Compound	Symmetry	Method	Remark	Result
Hg4SnSe5	I4/mmm	MACE-MPA-0 (machine-learned potential)	-	formation energy per atom -0.2 eV atom⁻¹
O6PtSr2Te	C2/m, No. 12	DFT-r2SCAN	-	ρ_calc 7.098 g cm⁻³; mean distance to the closest neighbouring atom 2.050 Å; a 10.86 Å; lattice constant b 5.390 Å; lattice parameter c 5.001 Å; interaxial angle β in the conventional cell 108.3 °
Al2MgSrZn	Imm2, No. 44	MS0	doubtful: it includes the strain energy of another functional's geometry	formation energy per atom -0.2 eV atom⁻¹
ordered Cd0.4Zn0.6S0.4Se0.6	R3m, No. 160	r2SCAN+D4	-	formation energy per atom -0.8 eV atom⁻¹